rev-vdW-DF2 run on cobalt(III) chloride (CoCl3) in R-3, No. 148 finished: median energy of optical excitations = 3.044 eV, energy difference ΔE with respect to the C2/m phase = 0.00 meV atom⁻¹
HSE06 hybrid DFT run on Zn4Cd6SeSTe8 in P1, +1% biaxial strain in the (001) plane, other dimensions held finished: theoretical band-gap energy = 1.6 eV